Simulation summary

crystal  system  theory  remark  result
MeNH2 adsorbed on Si(100)-(2×1), with one H on each dimer atom  molecular adsorbate, areal density 0.85 nm⁻²  r2SCAN+rVV10  not checked against measurements  E$_{slab}$+ads − E$_{slab}$ − E$_{ads}$,free -0.29 eV
an isolated pair of neutral F and Fe atoms  lowest electronic state found, relative to the separate atoms  scalar-relativistic ωB97M-V  not checked against measurements  interaction potential at an internuclear distance of 0.9 Å 48.80 eV; interaction potential at an internuclear distance of 1 Å 28.70 eV; interaction potential at an internuclear distance of 1.1 Å 15.10 eV; interaction potential at an internuclear distance of 1.2 Å 6.511 eV; interaction potential at an internuclear distance of 1.3 Å 1.341 eV; interaction potential at an internuclear distance of 1.4 Å -1.674 eV
Σ5 (430)/(100)[001] asymmetric tilt boundary in an fcc Al bicrystal  -  DFT-PBEsol  not checked against measurements  W$_{sep}$ 1.75 J/m²
low-density a-InGaZnO$_4$ (ρ = 5.53 g/cm³)  H atom (of a hydroxyl; nearest O at 0.987 and 1.80 Å; its O has Zn at 1.96 Å (which has 5 O), In at 2.14 Å (5 O)) at interstitial H (charge -1; as a hydroxyl; nearest metals Zn at 2.3 Å, In at 2.6 Å, Zn at 2.9 Å, In at 2.9 Å and Ga at 2.9 Å)  DFT-r2SCAN  such values missed their lab check, which had only other elements; a learned potential made the glass; metals trap two of the electrons, and in HSE06 such forms are almost never as stable as charge +1  quadrupolar coupling C_Q(²H) 0.229 MHz; η (EFG) 0.04
clean (110) surface of molybdenum  tetrakis(dimethylamido)hafnium adsorbed on a full inhibitor layer of aniline (bound by aniline → C6H6N* + ½ H2; 2.6 per nm²), 1.54 nm² supercell  transition-state theory on optB88-vdW//r2SCAN+rVV10  not checked against measurements; with estimated vibrations  Arrhenius parameter E$_a$ of molecular desorption at 250 °C 0.92 eV; log10 of the molecular desorption rate constant in s⁻¹ at 150 °C 8.1; log10 of the molecular desorption rate constant in s⁻¹ at 250 °C 10.2; log10 of the molecular desorption rate constant in s⁻¹ at 350 °C 11.6
amorphous SiO$_2$ film surface with an areal OH density of 4.1/nm²  reaction phenol → OPh* + H* (by O-H scission, opening one of the surface's Si-O bonds), 1.45 nm² supercell  ωB97M-V//r2SCAN+rVV10  not checked against measurements; one patch of a glass that a learned potential made; the slab has a lower form  adsorbed-product state energy with respect to the isolated reactants -0.91 eV
free-standing (11-20) film of 5 cation layers cut from hexagonal (P-3m1) La2O3  hkl relative to a 3.9 Å × 3.9 Å × 6.1 Å cell, unpassivated  HSE06 on r2SCAN+rVV10 geometries  not checked against measurements  surface energy per unit area (mean of both faces) 1.04 J/m²; energy relative to the bulk hexagonal (P-3m1) phase 538.5 meV per cation; absolute electrostatic potential energy difference between the vacuum regions on either side of the slab 0.00 eV
rock-salt tantalum carbide  geometry optimized at the r²SCAN level  LAK + Boltzmann transport with a constant mean free path  not checked against measurements  [ρ(B) − ρ(0)]/ρ(0) (orbital, B ⊥ J, mean of three axes, Bλ = 100 T nm) 0.24 %; [ρ(B) − ρ(0)]/ρ(0) (orbital, B ⊥ J, mean of three axes, Bλ = 1000 T nm) 10 %; ordinary (orbital) longitudinal magnetoresistance averaged over three axes at a field–mean-free-path product of 100 T nm 0.098 %; ordinary (orbital) longitudinal magnetoresistance averaged over three axes at a field–mean-free-path product of 1000 T nm 2.9 %
the gas-phase reaction AuCl(CNMe) → AuCl + CNMe  CNMe: methyl isocyanide  r2SCAN-D4//PBE0-D3(BJ)  this method missed its lab check  ΔH$_{diss}$(298 K) of the bond 293.2 kJ/mol
gas-phase reaction Si(NMe2)3(OMe) → SiH(NMe2)3 + HCHO  -  ωB97M-V//PBE0-D3(BJ)  not checked against measurements  one-step activation enthalpy at 298 K 312.5 kJ/mol; activation Gibbs energy ΔG‡ at 298 K and 1 bar for a single step 318 kJ/mol; activation Gibbs energy ΔG‡ at 500 K and 1 bar for a single step 321 kJ/mol; activation Gibbs energy ΔG‡ at 700 K and 1 bar for a single step 323 kJ/mol
near-interface V_N, Si$_3$N$_4$ on the polar faces of Al$_{0.25}$Ga$_{0.75}$N  N-face (000$\bar{1}$) Al$_{0.25}$Ga$_{0.75}$N/a-Si$_3$N$_4$ interface 2, site 2.3 Å into the Si$_3$N$_4$, bonded to 3 Si  DFT-r2SCAN  one site in one model; the glass itself may hold the carrier; includes a wider rearrangement of the stack; the defect moves or rebonds away from this site; not converged with the cell's size; the same calculation in HSE06 missed its lab check  thermodynamic charge transition level ε(+3/-1) referenced to the Al$_{0.25}$Ga$_{0.75}$N valence band maximum 2.38 eV
epitaxial Ta strained to the in-plane lattice of Au(100)  -  rev-vdW-DF2  the same calculation in r2SCAN+rVV10 missed its lab check on wetting  film growth energy per atom for ML 1 with unstrained bulk metal as the reference (negative sign = wetting) 1.13 eV; energy per unit area to cover the bare substrate with one monolayer taken from the bulk metal 2.11 J/m²; E$_b$ per atom at 1 ML vs. free atoms (positive = bound) 7.13 eV; energy per atom to bury the first monolayer beneath the top substrate layer -1.36 eV
Ar–Mn pair (neutral atoms, isolated)  lowest state identified, spin-unrestricted SCF  scalar-relativistic r2SCAN  -  net number of unpaired spins at a separation of 1.8 Å 5; net number of unpaired spins at a separation of 2 Å 5; net number of unpaired spins at a separation of 2.2 Å 5; net number of unpaired spins at a separation of 2.4 Å 5; net number of unpaired spins at a separation of 2.6 Å 5; net number of unpaired spins at a separation of 2.8 Å 5
non-crystalline In–Ga–Zn oxide with [In]:[Ga]:[Zn] = 1:4:1  O atom (bonded to 2 Ga and 1 Zn; 3.18 Å from the defect) at an O vacancy (charge 0; the missing O was bonded to 3 Ga; nearest metals Ga at 1.6 Å, Ga at 1.7 Å, Ga at 2.4 Å, Ga at 2.8 Å and Ga at 3.2 Å)  LAK on r2SCAN geometries  such values missed their lab check; a learned potential made the glass  ¹⁷O QCC (C_Q) 4.47 MHz
electron-induced heterolytic cleavage ZnClI → ZnCl⁺ + I⁻ in the gas phase  -  B2GP-PLYP-D3(BJ)//ωB97X-D3(BJ)  not checked against measurements  thermochemical onset at 0 K 9.23 eV
β-Si3N4(0001) with 6.0 OH and 6.0 NH per nm², carrying the product of O-H* + Ru(EtCp)2 → O-Ru(EtCp)* + EtCpH  reaction Ru(EtCp)* + H2 → RuH(EtCp)* + H* (with that H on an atom that held the fragment), 1.50 nm² supercell  r2SCAN+rVV10  the slab has a lower form  d$_{TS}$(H–O) of the bond formed in the reaction 1.22 Å; d$_{TS}$(Ru–H) of the bond formed in the reaction 1.75 Å; H-H distance at the transition state, for a bond that the reaction breaks 1.11 Å; lower bound on the imaginary frequency of the transition state 1107 cm^-1; zero-point energy correction to the transition-state energy relative to the separated reactants 0.08 eV